First-principles data

The V_O defect in monoclinic hafnium oxide (P2₁/c, No. 14) (O site type: 3 × Hf at mean 2.08 Å, spin polarization 0 μB at q = +2 and 1 μB at q = +1) was studied in r²SCAN, where its total mass-weighted distortion ΔQ (+2/+1) equals 3.62 amu^½ Å and its largest atomic displacement between the +2 and +1 charge states equals 0.21 Å. the fourth transition state in the aqueous cleavage of the Si-O bond of Si(OSiH3)3-OH (a cluster model of SiO2) by NH3 (3 further explicit waters, etchant at 1 mol/L, associative path; at this point: Si-O breaks) was studied in B3LYP-D4/C-PCM, where its internuclear distance of the scissile Si–O bond to the leaving group equals 2.471 Å and its modulus of the imaginary frequency ωi equals 80 cm-1. the surface reaction W(CH₃)₆_ads + H_ads → W(CH₃)₅_ads + CH₄_ads on Si-terminated tetragonal WSi₂(112) was studied in rev-vdW-DF2 (remark: this method puts whole depositions too far uphill), where its reaction energy with each species adsorbed separately equals -1.17 eV. The Sn_Al defect in 2H-aluminum nitride (net spin moment: 0 μB for charge +1, 1 μB for charge 0) was studied in HSE (remark: one charge is never the lowest (negative U); such values missed their lab check), where its energy released on relaxing charge state +1 from the equilibrium geometry of charge state 0 to its own equals 1.18 eV, its dimensionless Huang–Rhys coupling constant S for the defect relaxing in charge state +1 from its charge 0 geometry equals 26, its effective phonon energy at charge +1, +1/0 configuration coordinate equals 40 meV, its energy released on relaxing charge state 0 from the equilibrium geometry of charge state +1 to its own equals 0.85 eV, its dimensionless Huang–Rhys coupling constant S for the defect relaxing in charge state 0 from its charge +1 geometry equals 20 and its effective phonon energy at charge 0, +1/0 configuration coordinate equals 37 meV. The reaction Al-O + H2O → Al-OH + H-O of one molecule with one Al-O bond in amorphous Al3O3N (at one 1.77 Å bond picked for a low product, with the attacked Al bonded to 3 O and 1 N, and the leaving O to 3 Al at angles of 92° and 134° to the bond) was studied in PBE0-D3(BJ) on r²SCAN+rVV10 geometries (remark: a learned potential made the glass; the molecule splits at another bond first), where its computed Γ-point band gap of the product supercell equals 5.53 eV. Within r²SCAN+SOC + Boltzmann transport with a constant mean free path, CaRh₆As₄ (P6̄m2, No. 187) (r2SCAN-optimized geometry) (remark: the same calculation in r2SCAN missed its lab check) is found to have an ordinary Hall effect (OHE) coefficient in a weak a-axis magnetic field at 295 K (negative for electrons) of -0.927 ×10⁻¹⁰ m³/C, a low-field ordinary Hall coeff. (295 K, B ∥ c, n-type negative) of 2.75 ×10⁻¹⁰ m³/C and an orientationally averaged weak-field ordinary Hall coefficient at 295 K of 0.300 ×10⁻¹⁰ m³/C. Within PBEsol ΔSCF on HSE06 geometries, an O atom (bonded to 2 Si at 1.65 to 1.66 Å with an angle of 138°; 2.3 Å from the defect's centre; 0.1 Å into the Si from the Si/SiO2 interface at the channel's upper face) at a Si dangling bond (backed by two Si and one O) with added Cl (charge 0; 0.2 Å into the Si from the Si/SiO2 interface at the channel's upper face) in a stack of film of HfO₂ on SiO₂-covered Si(001) (remark: atoms' shifts narrowly missed their lab check; one small model of the interface; includes this model's interface dipole) is found to have an O 1s binding energy shift with respect to the average peak position within the amorphous SiO₂ on top of the channel without the defect of -0.84 eV, an initial-state part of the O 1s shift (relative to the mean line inside the amorphous SiO2 on the channel's upper face without the defect) of 0.26 eV and a final-state (screening) part of the O 1s shift (relative to the mean line inside the amorphous SiO2 on the channel's upper face without the defect) of -1.10 eV. The reaction Si-N + NH3 → Si-NH2 + H-N of one molecule with one Si-N bond in silicon-rich hydrogenated amorphous silicon nitride (SiN:H) with 13% H (modelled as Si52N56H16) (at one 1.78 Å bond picked for a low transition state, with the attacked Si bonded to 3 N and 1 Si, and the leaving N to 3 Si at angles of 103° and 113° to the bond, in the product) was studied in r²SCAN+rVV10 (remark: the glass is a bond-switching model), where its Si···N separation of the attacked centre and the leaving atom equals 2.32 Å, its internuclear distance r between the attacked silicon and the nitrogen of the attacking molecule equals 1.75 Å, its r(N_mol···H_transferred) equals 2.14 Å and its distance between the leaving-group nitrogen and the transferring hydrogen equals 1.03 Å. CH₃N(CH)CH₂CH₂N(CH₃)CH₃ on Al/Ni-terminated NiAl(110) was studied in rev-vdW-DF2, where its net adsorbate charge (Bader partitioning of the electron density) equals -1.21 e, its ΔΦ upon adsorption (1 adsorbate per 0.94 nm²) equals -1.66 eV and its highest unscaled harmonic adsorbate frequency ω_max equals 3021 cm-1. Within DD-RSH-CAM, the Pt_Y defect in cubic yttrium oxide (at the 24d position, 6 × O at ⟨d⟩ = 2.28 Å) is found to have a nearest-neighbour Pt–O distance, charge state +3 of 1.91 Å, a displacement of Pt from the lattice site in charge state +3 of 0.07 Å, a nearest-neighbour Pt–O distance, charge state +2 of 1.97 Å, a displacement of Pt from the lattice site in charge state +2 of 0.04 Å, a nearest-neighbour Pt–O distance, charge state +1 of 2.06 Å and a displacement of Pt from the lattice site in charge state +1 of 0.08 Å. Within r²SCAN-D4//ωB97X-D3(BJ), the gas-phase dissociative electron attachment e⁻ + ZnMe(nBu) → Zn(nBu) + CH3⁻ (remark: not checked against measurements) is found to have a thermodynamic threshold (T = 0 K) of 3.02 eV. a 5-layer stack of WS2 in AbA BcB CbC BcB CbC stacking (bottom-up stacking notation, uppercase anions) was studied in DFT-LDA (remark: not checked against measurements), where its interlayer distance between the facing atomic planes of layers 1 and 2 from the bottom equals 2.941 Å, its interlayer distance between the facing atomic planes of layers 2 and 3 from the bottom equals 2.950 Å, its interlayer distance between the facing atomic planes of layers 3 and 4 from the bottom equals 2.952 Å and its interlayer distance between the facing atomic planes of layers 4 and 5 from the bottom equals 2.946 Å.